Simulation summary

[rev-vdW-DF2] the reaction NO* → N* + O* on Si-terminated C54-TiSi2(111): d(N–O) at the transition state for the bond being cleaved = 1.66 angstrom, absolute value of the transition-state imaginary frequency, frozen slab = 420 cm-1, net QTAIM charge on the adsorbate in the transition state = -2.27 e, ZPE correction to Ea,fwd = -0.04 eV